Simulation summary

| Formula | Symmetry | Case | Theory | Remark | Result |
|---|---|---|---|---|---|
| hexagonal Ir<sub>3</sub>Ca<sub>5</sub>O<sub>12</sub> | P-62m | B<sub>O</sub> (5-fold site), 1 out of 24 | DFT (r2SCAN) | - | cell parameter a 9.448 Å; unit-cell parameter c 3.213 Å; average nearest-neighbor distance at the doped site 1.797 Å; relative variation of the volume per atom 2.015 % |
| PtTa2Se6 | - | neutral Ta vacancy in a sheet, 27-atom cell | BEEF-vdW | doubtful | electron work function 5.33 eV |
| tetragonal Pd<sub>4</sub>Sr<sub>2</sub>As<sub>3</sub> | I-4m2 | - | HSE03 | - | density of electronic states g(E) within roughly 0.4 eV on either side of the Fermi level 0.322 states/eV per atom |
| tetragonal Ga<sub>4</sub>NP<sub>2</sub>As | P-4m2 | - | vdW-DF-cx | - | calculated largest E<sub>g</sub> near the Fermi energy 0.319 eV; calculated occupied-unoccupied gap 0.319 eV |